r²SCAN predicts that rhombohedral Ir3TaLa2 (space group R-3m, no. 166) has a permittivity at 633 nm (ε1) of 6.8 and a permittivity at 633 nm (ε2) of 23.
r²SCAN predicts that tetragonal Cu6PdNi (space group P4/mmm, no. 123) has a permittivity at 633 nm (ε1) of -10 and a permittivity at 633 nm (ε2) of 17.
r²SCAN gives tetragonal ScY4Se5 (space group I4/mmm, no. 139) a permittivity at 633 nm (ε1) of -4.9 and a permittivity at 633 nm (ε2) of 2.4.
r²SCAN gives orthorhombic PdHf (space group Cmcm, no. 63) a permittivity at 633 nm (ε1) of -2.8 and a permittivity at 633 nm (ε2) of 17.